Calculated properties

the reaction Si(CH3)3(OH)* → Si(CH3)3* + OH* on Ru(0001)
functional: rev-vdW-DF2
remark: not checked against measurements
reaction energy E_rxn, non-interacting separate adsorbates: 0.01 eV

surface reaction HI* + Br* → HBr* + I* on the Mo(110) surface
functional: RPBE//rev-vdW-DF2
remark: not checked against measurements
reaction energy E_rxn, non-interacting separate adsorbates: 0.11 eV